formula & symmetry & method & theoretical E_g [eV] \\
\hline
Ge3S2Te & P-3m1, No. 164 & DFT-r2SCAN & 0.22 \\